tetragonal Sr4PBiS [I4mm], at 1 gigapascals by PBEsol+D3(BJ) => harmonic mean of the directional hole effective masses 0.392 m0
orthorhombic NbRuCoPt [Pmmm] by GGA-PBEsol => calculated band gap 0.0 eV
rutile MgF2 [P42/mnm], -3% biaxial strain in the (001) plane, other dimensions held by CHGNet 0.3.0 (machine-learned potential) => wavenumber of the lowest-lying optical phonon at the Brillouin zone centre (negative if imaginary) 51.52 cm-1
tetragonal SnTiSe4 [P-42c] by SevenNet-l3i5 (machine-learned potential) => Hill shear modulus 3.32 GPa, VRH-averaged elastic modulus E 9.22 GPa, stiffness matrix element C11 20.31 GPa, stiffness matrix element C12 6.55 GPa, stiffness matrix element C13 13.36 GPa, stiffness matrix element C33 20.93 GPa
tetragonal RuCo5Al4 [P4/mmm], at 5 gigapascals by GGA-PBEsol => net spin moment 0.2 μB per atom
rhombohedral Ti5VAlC3 [R3m], -0.5% uniaxial strain parallel to [0001] by PET-OMat-S (machine-learned potential) => mean atomic volume 13 A^3/atom
hexagonal MoMnCu6 [P-6m2] by MACE-MPA-0 (machine-learned potential) (remark: not the ground state) => wavenumber of the lowest-lying optical phonon at the Brillouin zone centre (negative if imaginary) 72.24 cm-1
orthorhombic ordered WSi1.5Ge0.5 [Amm2] by AM05 => mean atomic volume 14 A^3/atom